a (001)-oriented NiSi$_3$P$_3$ surface in P2$_1$, no. 4 (Si-terminated, with SiP beneath) was studied in r2SCAN, where its surface formation energy equals 1.00 J/m2. a (101)-oriented WOF$_3$ surface in P2$_1$2$_1$2$_1$, no. 19 (F-terminated, with half a plane of F, F, F and W beneath) was studied in r2SCAN+U, where its surface formation energy equals 0.35 J/m2.